First-principles data

At the DFT-r2SCAN level, the (110) facet of Sr₂GeS₄ (Ama2, No. 40) shows a surface energy of 0.42 J m⁻². According to DFT-HSE06, Ba₂GeP₂ (P2₁/c, No. 14) has a κL along a at 300 K (HSE06, BTE) of 1.71 W/(m·K), a lattice thermal conductivity along the b axis at 300 K from the Boltzmann transport equation with HSE06 of 1.77 W/(m·K), a c-axis lattice thermal conductivity at 300 K from the Boltzmann transport equation with HSE06 of 1.89 W/(m·K), a MFP below which phonons contribute 50% of κ_lat at 300 K (HSE06, BTE) of 33.1 nm, an orientation-averaged phonon thermal conductivity at 300 K excluding phonon-isotope scattering (BTE with the HSE06 hybrid functional) of 1.81 W/(m·K) and a Γ_4ph/Γ_total of heat-carrying modes (300 K, BTE, HSE06) of 6.0 %. According to HSE06 with spin-orbit coupling where it matters, averaged at 300 K, over all directions, thortveitite-type YPS has an avg. mh* at the HSE06 level of 2.93 m₀. According to DFT-r2SCAN, Sc₂SnC MAX phase has a net spin moment of 0.00 μ_B/atom. According to DFT-r2SCAN, MnAlSi (I4mm) has a crystal density of 5.13 g/cm^3, an energy relative to competing phases of 30 meV atom⁻¹ and a cohesion energy of 4.12 eV/atom. At the r2SCAN+rVV10, from the Fermi surface level, BaPb2Bi2 (I4/mmm) shows a mean plasma frequency of 4.11 eV. According to Boltzmann equation in r2SCAN, with Si's mass set to 74.9, zirconium(IV) silicate (I4₁/amd, No. 141) (temperature: 300, grain: 20, mass of: Si, mass: 74.9) has an average lattice thermal conductivity at 300 K for a grain size of 20 nm (BTE, r2SCAN, atomic mass of one element modified) of 7.55 W/(m·K). At the r2SCAN+rVV10 level, ZrGeTe₄ (Cmc2₁, No. 36) shows an aa component of the lattice thermal conductivity tensor at 300 K (BTE with r2SCAN force constants) of 7.41 W/(m·K), a lattice thermal conductivity along the b axis at 300 K (BTE, r2SCAN) of 1.01 W/(m·K), a κph ∥ c (300 K, BTE, r2SCAN) of 2.69 W/(m·K), a phonon mean-free-path at a normalised accumulated thermal conductivity of 0.5 at 300 K (Peierls–Boltzmann equation, r²SCAN) of 50.5 nm, a κL (avg., isotopically pure, 300 K, r2SCAN-BTE) of 3.78 W/(m·K) and a four-phonon contribution to the total scattering rate of heat-carrying phonons at 300 K (BTE, r2SCAN) of 5.0 %. According to DFT-r2SCAN, HfTiSb (I4/mmm, No. 139) has a ΔEf of -0.58 eV/atom. At the r2SCAN+U level, Magnéli phase V₈O₁₅ shows a crystal density of 4.65 g/cm^3, an energy relative to competing phases of 3 meV atom⁻¹ and a Fermi-level density of states of 0.06 per eV per atom. At the Boltzmann equation in r2SCAN+U level, NaNi2IO6 (R-3) (temperature: 300) (remark: without scattering by spins) shows a r2SCAN+U direction-averaged lattice thermal conductivity κL at 300 K of 8.29 W/(m·K), a lowest directional κL at 300 K (r2SCAN+U, phonon BTE) of 1.08 W/(m·K) and a κL,max/κL,min at 300 K from the r²SCAN+U phonon BTE of 10.97. At the DFT-r2SCAN level, Ta₈Mo (I4/mmm, No. 139) shows a net spin moment of 0.00 μ_B/atom. According to DFT-HSE06, thorium brannerite (ThTi₂O₆) has a static k value of 29.9. According to DFT-r2SCAN, the (116) facet of VNi₅Cu₂ (I4/mmm, No. 139) (spin-restricted) has a work function Φ of 4.83 eV. According to r2SCAN+rVV10, CdBeS2 (I-42d) has a crystal density of 4.09 g/cm^3, an energy relative to competing phases of 29 meV atom⁻¹ and a cohesion energy of 3.82 eV/atom. At the DFT-r2SCAN level, BaGa₄O₇ (Pnma, No. 62) shows a phonon mean-free-path at a normalised accumulated thermal conductivity of 0.5 at 300 K (Peierls–Boltzmann equation, r²SCAN) of 2.5 nm and a four-phonon contribution to the total scattering rate of heat-carrying phonons at 300 K (BTE, r2SCAN) of 16.3 %. According to G0W0@PBEsol, hexagonal Mn₃Ge (P6₃/mmc, No. 194) has an electron lifetime at 2 eV (G0W0 on PBEsol) of 2.0 fs, an electron λ_inel (2 eV, G₀W₀ on PBEsol) of 0.5 nm, an electron λ_inel (5 eV, G₀W₀ on PBEsol) of 0.7 nm, a τh at 2 eV (G₀W₀, PBEsol starting point) of 3.1 fs, a PBEsol+G₀W₀ inelastic mean free path (IMFP) of 2 eV holes of 0.5 nm and a majority/minority spin ratio of the hot-electron mean free path at 2 eV from one-shot GW on top of PBEsol of 1.9. At the r2SCAN+rVV10 level, La₃Ni₂Si₂N₃ (I4/mmm, No. 139) shows a crystal density of 6.64 g/cm^3, an energy relative to competing phases of -6 meV atom⁻¹, a cohesion energy of 5.96 eV/atom and a Fermi-level density of states of 0.38 per eV per atom. At the DFT-r2SCAN level, Y₂SiTe (I4₁/amd, No. 141) shows a compression modulus of 64 GPa. According to DFT-r2SCAN, the (130) facet of Nb₃GaN (Cmcm, No. 63) has a work function Φ of 4.21 eV. At the HSEsol level, GeTe3 (Pmm2) shows a net spin moment of 0.00 μ_B/atom. According to r2SCAN+U, melilite-type Ba₂CoSi₂O₇ (remark: without LO-TO splitting) has a maximum zone-center phonon frequency (no LO-TO splitting) of 986 cm⁻¹. At the phonons alone in r2SCAN, at 300 K level, zirconium monoboride (R3̄m, No. 166) shows an electron λ_mfp (300 K, r2SCAN, any SOC correction applied) of 11.0 nm and a phonon-limited electrical resistivity at 300 K (r2SCAN, including any spin-orbit correction) of 17.27 μΩ·cm. At the linear response in r2SCAN level, Zr₆ZnPb₂ (P6̄2m, No. 189) shows an EPC constant λ of 0.50. At the r2SCAN+DMFT at 600 K with no U on the anions, paramagnetic, from the conductivity under 0.5 eV level, SrRuO₄ (I4₁/a, No. 88) (remark: as a metal, which may be false) shows a plasma energy from the DMFT conductivity integrated up to 0.5 eV of 1.51 eV. According to r2SCAN+rVV10, for the best-conducting or the mean polarisation, ScTaGe (P4/nmm) (remark: above a zero of ε1 at 1.09 eV that is too damped to count) has a first plasmon energy Ep (best-conducting or mean polarisation) of 17.85 eV. At the DFT-r2SCAN level, the (101) surface of V5Ge2B (I4/mcm) shows a work function Φ of 3.87 eV. At the DFT-r2SCAN level, L21 Co₂FeAl shows a compression modulus of 204 GPa. According to r2SCAN+rVV10, Tl2MnCl4 (P21/m) has a highest magnetic moment on any atom of 4.19 μ_B, a magnetization of 0.00 T and an energy of the lowest non-ferromagnetic order relative to the ferromagnetic state of -2 meV per magnetic atom. According to DFT-r2SCAN, the (111) facet of CaNdB₁₂ (Fm3̄m, No. 225) has a surface energy of 1.83 J m⁻². At the DFT-r2SCAN level, Ti8ON3 (C2/m) shows a net spin moment of 0.00 μ_B/atom. According to DFT-r2SCAN, Na₃Mn₄Te₆ (C2/m, No. 12) has a rigidity modulus of 9 GPa and an elastic modulus of 24 GPa.